Computed values

crystal; space group; case; method; remark; result
cubic NiRhCuZn; F-43m, no. 216; point defect Va_{Rh}^{0}, at the Rh-rich extreme; r²SCAN; -; formation energy E_f 0.38 eV
monoclinic ordered Hf0.5Zr0.5O2; Pc, no. 7; point defect Y_{Hf}, ordered arrangement of the alloy atoms; PBE0; the host may rearrange around Y_Hf(+1); (0/+) level relative to the valence band maximum 0.84 eV